interstitial O in amorphous In-Ga-Zn oxide (In:Ga:Zn = 1:1:4), at a site where it rests at charge 0 as a peroxide ion, with O bonded to Zn at 2.03 Å, Zn at 2.10 Å, Zn at 2.11 Å, and O bonded to Zn at 1.96 Å, In at 2.26 Å, Fermi level at the conduction band minimum, against ½O2 | DFT-r2SCAN (remark: a learned potential made the glass; not checked against measurements, and a related check on crystals missed; a single hole may be bound too weakly; one site in one model) | formation energy (charge -1) 0.09 eV
Zn–O cleavage by NH3(aq) in Zn(OH)(H2O)2–OZn(OH)(H2O)2 (In, Ga, Zn or Sn oxide model cluster, e.g. for IGZO or ITO), explicit solvation by 3 further H2O, 1 mol dm⁻³ etchant, mechanism in which the metal first coordinates the new ligand | LC-ωPBE-D3(BJ)/SMD//B3LYP-D4 (remark: this method missed its lab check; includes the metal's uptake of water; the metal may hold too few waters; forms with a further bridge, which can be much lower, were left out) | Gibbs energy of the reactant complex relative to the separated reactants (25 °C) -1.0 kJ/mol | Gibbs energy of the first transition state relative to the separated reactants (Zn-N forms, 25 °C) 22.8 kJ/mol | Gibbs energy of the intermediate relative to the separated reactants (with the bond whole and a new group other than water on the metal, 25 °C) -32.7 kJ/mol | Gibbs energy of the second transition state relative to the separated reactants (Zn-O breaks, 25 °C) 5.2 kJ/mol | Gibbs energy of the product complex relative to the separated reactants (25 °C) -21.6 kJ/mol
amorphous indium gallium zinc oxide with an atomic ratio of In:Ga:Zn = 10:1:1, In atom (neighbours O at 2.10, 2.14, 2.18 and 2.27 Å; H at 1.90 Å; nearest metal In at 3.27 Å; 1.9 Å from the defect) at an O vacancy holding one H (charge +1; as H on metal; the missing O was bonded to 3 In; nearest metals In at 2.1 Å, In at 2.2 Å, In at 2.3 Å, In at 3.5 Å and In at 3.8 Å) | DFT-r2SCAN (remark: such values missed their lab check, which had only other elements; a learned potential made the glass) | quadrupole coupling C_Q of ¹¹⁵In 119 MHz | field-gradient asymmetry η 0.57
(0001) slab in vacuum with 10 cation layers cleaved from bulk wurtzite AlN (space group P6_3mc), 2×2 cell, with 1 × (N³⁻ added on the positive face and N³⁻ taken off on the negative face) per 33 Å² cell | r2SCAN on r2SCAN+rVV10 geometries (remark: not checked against measurements; unsure, as the film's gap is nearly or fully closed in r2SCAN+rVV10) | surface energy (mean of both faces) 3.40 J/m² | energy relative to the bulk wurtzite (P63mc) phase 353.8 meV per cation | energy change from the bare film (per pair of charges put on the faces, negative if favorable) -2.394 eV | vacuum level at the polarization's positive face minus that at its negative face -0.30 eV
α-tin monoxide (P4/nmm), interstitial boron, chemical potentials referenced to the elemental phases | r2SCAN+rVV10 with HSE06 band edges (remark: an unsure finite-size correction; a lower state may be missing; not checked against measurements) | formation energy with Fermi level in mid gap 1.47 eV | most stable charge with Fermi level in mid gap 1 e
Ni adatom on Ni/Si-terminated δ-Ni2Si(001), unreconstructed, termination with the lowest surface energy | DFT-PBEsol (remark: the same calculation in r2SCAN missed its lab check on pure metals' adatoms; this ideal face wouldn't be stable in equilibrium) | migration barrier (along [010]) 0.62 eV | migration barrier (across [010]) 1.23 eV
the reaction MoO2Cl2* → MoOCl2* + O* on Si-terminated tetragonal MoSi2(112) precovered with 4.8 Cl per nm², 1.24 nm² cell | r2SCAN+rVV10//rev-vdW-DF2 (remark: the same calculation in rev-vdW-DF2 missed its lab check on clean surfaces' barriers; the saddle has no imaginary mode on a rigid slab; the surface itself rearranges; the layer rearranges into a higher form than its reference, and a lower one may exist) | energy of the transition state relative to the gas-phase reactant -2.25 eV | energy of the transition state less that on the clean surface, both relative to the gas 0.82 eV
gaseous RhI, name: rhodium monoiodide | binary-encounter-Bethe (BEB) theory on Hartree-Fock orbitals with an ωB97M-V threshold (remark: not checked against measurements; its ionization threshold is unsure; Hartree-Fock's electronic state may differ from DFT's) | total electron-impact ionization cross section at 10 eV 1.06 Å² | total electron-impact ionization cross section at 12 eV 2.50 Å² | total electron-impact ionization cross section at 15 eV 4.63 Å² | total electron-impact ionization cross section at 20 eV 7.36 Å² | total electron-impact ionization cross section at 30 eV 10.3 Å² | total electron-impact ionization cross section at 50 eV 11.9 Å²
polar orthorhombic (Pca21) Hf0.5Zr0.5O2 with Ge on 3.12% of the cation sites and uncompensated vacancies on 3.12% of the O sites, stress-free, one quasi-random Zr16Hf15GeO62 cell, uniform polarization reversal through the tetragonal structure | HSE06 on r2SCAN+rVV10 geometries (remark: not checked against measurements) | switching barrier 43.8 meV per formula unit
amorphous InGaZnO4 (a-InGaZnO4), O atom (neighbours Ga at 1.97 Å (which has 5 O), In at 2.07 Å (5 O), In at 2.08 Å (5 O)), undefected host, quenched structure no. 2, broadening width 1 eV, energies corrected to reproduce the experimental peak in ZnO | r2SCAN with half a core hole (remark: such values missed their lab check; a learned potential made the glass) | peak energy of the O K-edge absorption (5th of 5 peaks) 545.9 eV
an N dangling bond (backed by three Ga) with added F near the interface of Al2O3 on GaN(0001), 1.3 Å into the GaN from interface 2, the N face, (000-1), of GaN against Al2O3 | TASK (remark: one site in one model; a lower structure may be missing; the passivant doesn't stay bonded at the defect; the defect moves or rebonds away from this site; the same calculation in HSE06 missed its lab check) | transition level above valence band of GaN (0/-1) 0.69 eV | transition level above valence band of GaN (-1/-2) 1.43 eV
H-covered Si(001)-2×1, reaction SnCl2(g) + H* → SnHCl2* (insertion in a surface bond) at a surface Ge atom next to Ge, 2.36 nm² cell | transition-state theory on HSE06-D3(BJ)//r2SCAN+rVV10 with a ωB97M-V cluster correction (remark: not checked against measurements) | log10 of the rate constant of crossing the barrier in s⁻¹ (from the adsorbed state, 800 °C) 5.9 | log10 of the rate constant of crossing the barrier in s⁻¹ (from the adsorbed state, 1000 °C) 7.0
a free-standing (010) film of 6 cation layers cut from monoclinic (P21/c) Hf0.5Zr0.5O2, Hf and Zr in alternate planes, with 4 H2O taken up on each face per 27 Å² cell | one-shot HSE06 on r2SCAN+rVV10 orbitals and geometries (remark: not checked against measurements; some molecules are loosely bound and turn easily; sensitive to the arrangement of H) | change in ionisation energy from the bare film (from the bulk band edge, mean of both faces) -1.93 eV
the gas-phase dissociative ionization e⁻ + MoCl2(CO)2 → MoCl(CO)2 + Cl⁺ + 2 e⁻ | B2GP-PLYP-D3(BJ)//ωB97X-D3(BJ) (remark: not checked against measurements; a ground state's spin is unsure) | thermochemical threshold energy at 0 K 16.95 eV
Ru(acac)2(CO)2 adsorbed on Ru(0001) precovered with 3.8 NH per nm², 1.59 nm² cell, acac: acetylacetonate | rev-vdW-DF2 | shortest bond from adsorbate Ru to surface Ru 2.96 Å | shortest bond from adsorbate C to surface Ru 2.06 Å | shortest bond from adsorbate O to surface Ru 2.10 Å | longest C-C bond length within the adsorbate 1.52 Å | longest Ru-O bond length within the adsorbate 2.18 Å | longest C-O bond length within the adsorbate 1.41 Å
4H-silicon carbide (P6_3mc), carbon interstitial, overall spin moment 1 μB when the defect charge is +1, 2 μB when it is 0 | HISS (remark: the spin is unsure; such barriers missed their lab check, and real ones can be far lower) | Marcus capture barrier (electron capture at charge +1) 0.99 eV | classical capture barrier from the configuration-coordinate curves (hole capture at charge 0) 0.96 eV | Marcus capture barrier (hole capture at charge 0) 0.73 eV
amorphous hydrogenated silicon-rich nitride (SiN:H) with 13 atomic percent hydrogen (simulation cell Si52N56H16), reaction Si-N + H2O → Si-OH + H-N of one molecule with one Si-N bond, attack at Si bearing 1 H and 3 N, one 1.75 Å bond chosen as representative, leaving N attached to 3 Si with its other bonds 108° and 125° from it | r2SCAN+rVV10 (remark: barely checked against measurements; the glass is a bond-switching model; probably about 0.2 eV too low, to judge by coupled cluster on molecules; the attacked bond doesn't fully break) | transition-state energy (relative to the free gas and the empty glass) 1.25 eV
the gas-phase protolysis PtCl2(CO)2 + HCOOH → Pt(HCOO)Cl(CO)2 + HCl | ωB97X-D3(BJ) | activation entropy at 298 K and 1 bar (from separated reactants, singlet path) -176.1 J/(mol K) | zero-point contribution to the activation enthalpy (from separated reactants, singlet path) 1.1 kJ/mol
amorphous indium gallium zinc oxide with an atomic ratio of In:Ga:Zn = 5:1:3, O atom (bonded to 3 In and 1 Zn; 3.51 Å from the defect) at interstitial H (charge -1; as a hydroxyl; nearest metals Zn at 2.4 Å, Zn at 2.5 Å, In at 2.5 Å, In at 2.9 Å and In at 3.3 Å) | DFT-r2SCAN (remark: such values missed their lab check; a learned potential made the glass; it may ionize in a larger cell; metals trap two of the electrons, and in HSE06 such forms are almost never as stable as charge +1; includes a lasting rearrangement of the glass) | quadrupole coupling C_Q of ¹⁷O 1.76 MHz | field-gradient asymmetry η 0.27
2H-MoTe2 (P63/mmc) with As on 2.08% of the Te sites (5.4×10²⁰ cm⁻³), bulk layered crystal, periodic array of neutral dopants, at the undoped r2SCAN+rVV10 lattice, no spin-orbit coupling | TASK on r2SCAN+rVV10 geometries (remark: the same calculation in HSE06 missed its lab check) | optical effective mass along c (undoped host with as many holes in rigid bands) 2.01 m_e | optical effective mass perpendicular to c (undoped host with as many holes in rigid bands) 0.926 m_e
silicon, antimony–vacancy pair (E center), net spin moment: 1 μB for charge 0, 0 μB for charge -1, metastable defect configuration for charge 0 | DFT-HSE06 (remark: the spin is unsure; may be a broken-symmetry spin state; it has rearranged away from the named sites; a lower electronic state was found; one vibration describes it poorly; such values missed their lab check) | Huang Rhys factor (charge 0, from the geometry of charge -1) 23 | effective phonon energy (charge 0, along the 0/-1 configuration coordinate) 10 meV | Huang Rhys factor (charge -1, from the geometry of charge 0) 33 | effective phonon energy (charge -1, along the 0/-1 configuration coordinate) 15 meV
Ta(CO) adsorbed on Al-terminated Al3Ta(110) | RPBE//rev-vdW-DF2 (remark: the same calculation in rev-vdW-DF2 missed its lab check) | formation energy (against Ta(s), CH4(g), H2O(g) and H2(g)) 3.05 eV
amorphous indium gallium zinc oxide with an atomic ratio of In:Ga:Zn = 3:2:1, O atom (bonded to 2 In and 2 Ga at 2.04 to 2.20 Å), defect-free, melt-quenched sample 2 | r2SCAN with semicore states (remark: such values missed their lab check; a learned potential made the glass) | quadrupole coupling C_Q of ¹⁷O -2.39 MHz
α-cristobalite SiO2(101) (4.9 single silanols per nm²) with adsorbed GeI4, non-dissociative adsorption, θ = 0.61 nm⁻² | r2SCAN+rVV10 (remark: this method missed its lab check) | adsorption energy (negative if bound) -0.67 eV
gaseous Mg(OMe)⁺, singlet, cation of: methoxomagnesium | ωB97X-D3(BJ) | zero-point energy 1.137 eV | lowest harmonic wavenumber 88 cm-1 | highest harmonic wavenumber 3140 cm-1
Cp adsorbed on Si-terminated MnP-type RhSi(011) (axes b < a < c) | r2SCAN+rVV10//rev-vdW-DF2 (remark: the same calculation in rev-vdW-DF2 missed its lab check) | formation energy (against CH4(g) and H2(g)) 5.64 eV
bare W(110), ordered monolayer of the phosphonic acid C2H7O3P (R-PO(OH)2 → RPO3H* + ½ H2, R = ethyl), 4.04 molecules per nm², 2 per cell | rev-vdW-DF2 (remark: this kind of calculation missed its lab check) | monolayer thickness (from the uncoated surface's top atom to the molecules', not counting H) 5.0 Å
OH adsorbed on hydroxylated monoclinic HfO2(-111), with 2.3 terminal OH, 2.3 bridging OH and 2.3 H2O per nm², coverage 0.76 per nm², intact | rev-vdW-DF2//r2SCAN+rVV10 (remark: not checked against measurements) | adsorption energy (negative if bound) -1.54 eV
wurtzite AlN co-doped with Ca (8.33% of cation sites) and V (4.17% of cation sites), zero stress, one Al42Ca4V2N48 special quasirandom structure (SQS) | DFT-HSE06 (remark: the same calculation in r2SCAN+rVV10 missed its lab check) | optical permittivity perpendicular to c 4.45 | optical permittivity along c 4.64
the gas-phase dissociative ionization e⁻ + CF2Cl → CFCl⁺ + F + 2 e⁻ | r2SCAN-D4//ωB97X-D3(BJ) (remark: not checked against measurements) | thermochemical threshold energy at 0 K 14.08 eV
reaction Rh(Me-amd)(CO)2(g) → Rh(s) + 1/2 CH3NC(CH3)NCH2(g) + HCN(g) + 2 CO(g) + CH4(g), Me-amd: N,N'-dimethylacetamidinate | RPBE//rev-vdW-DF2 (remark: this method missed its lab check, putting depositions too far uphill) | electronic reaction energy 2.21 eV | reaction free energy with each gas at 1 bar (200 °C) -0.45 eV | reaction free energy with each gas at 1 bar (300 °C) -0.95 eV | reaction free energy with each gas at 1 bar (400 °C) -1.43 eV
the reactant complex of the gas-phase reaction CH3CH2OH + Si(NH2)(OSiH3)3 → NH3 + Si(OSiH3)3(OCH2CH3), singlet; second reactant: a molecular model of an amino group on oxide; surface modeled: silicon oxynitride | PW6B95-D3(BJ)//ωB97X-D3(BJ) (remark: not checked against measurements) | enthalpy at 298 K relative to the separated reactants -32.9 kJ/mol